{"formula": "Rb2Ti6O13", "sg": "C2/m", "case": "neutral Ti vacancy (site 2 of 3), 42-atom cell", "xc": "r2SCAN", "net spin magnetization integrated over the cell [μ_B]": 4, "largest atomic spin magnetic moment [μ_B]": 1.373}